According to LDA, Ge2 Nb1 Si2 Ti3 (space group Pmmm, orthorhombic) (under uniaxial strain of -0.75% in the [001] direction) has a mean atomic volume of 14.8 Å³/atom.
At the PBE level, Al13 Co2 Pb1 (space group Amm2, orthorhombic) shows a crystallographic density Dx of 4.243 g/cm3, a mean NN distance of 2.627 Å, a unit cell dimension a of 9.614 Å, a b lattice parameter of 5.713 Å, a c-axis length of 9.631 Å and a mean distance between the lead site and the 12 closest atoms of 2.994 Å.
At the PBE level, Mg2Zn3O5 (space group R3m) shows a mean atomic volume of 12.3 Å³/atom.
According to AM05, Ag2 Ge1 Pb1 Te4 (space group Ama2, orthorhombic) (-1.6% biaxial strain parallel to (001)) has a conduction-band effective mass of 0.36 mₑ.
According to PBE, Al3 Ga3 In1 P7 (space group Cm, monoclinic) (remark: doubtful: it includes the strain energy of another functional's geometry) has a formation energy from the elements of -0.47 eV per atom.
At the PET-MAD-S 1.6 (machine-learned potential) level, TaNbS8 (space group P422) (remark: without LO-TO splitting) shows a top zone-centre optical mode of 397 cm^-1.
At the LDA level, Mo1 Si2 Zr1 (space group R-3m, rhombohedral) shows a DOS within ~0.2 eV of EF of 0.636 states/eV per atom and a Fermi-surface average of vF of 3.382 10⁵ m/s.
According to HSE06@PBE, a two-dimensional (2D) nanosheet of indium monosulfide has a calculated Eg^dir of 2.861 eV.
At the PET-OMat-S (machine-learned potential) level, cobalt rhodite (space group Fd-3m, cubic) (-1.5% biaxial strain parallel to (001)) shows a mean atomic volume of 11.2 Å³/atom.
At the mBJ level, La1 Na1 O6 Sn2 (space group I-42m, tetragonal) (remark: doubtful) shows a hole effective mass (harmonic mean over directions) of 2.181 mₑ.
According to PET-OMat-S (machine-learned potential), zinc-blende aluminum phosphide (space group F-43m, cubic) (-0.8% biaxial strain parallel to (001)) (remark: without LO-TO splitting) has a top zone-centre optical mode of 433 cm^-1. When unstrained AlP (F-43m) is measured, the zone-centre TO phonon is 54.6 meV (300 K).
At the PBE+D3(BJ) level, B2 N1 P1 (space group P3m1, trigonal) (2 GPa) shows a mean atomic volume of 9.5 Å³/atom.
At the r2SCAN level, Cl3 Ge2 N3 Zn2 (space group R3, rhombohedral) shows a calculated Eg^dir of 1.687 eV.
At the revTPSS level, Hf1 O8 Si1 Ti2 (space group Pmm2, orthorhombic) (at the lattice parameters of HfTi2GeO8) shows a calculated Eg^dir of 2.123 eV.
At the GW (G0W0@PBEsol) level, lanthanum oxytelluride (space group I4/mmm, tetragonal) shows a calculated Eg^dir of 3.615 eV.
According to MACE-MPA-0 (machine-learned potential), In7GaAs8 (space group Pm) (-2.25% biaxial strain in the (001) plane, other dimensions held) has a strain-induced change in total energy of 12.28 meV per atom and a half-trace of the in-plane stress tensor (compression negative) of -3.169 GPa.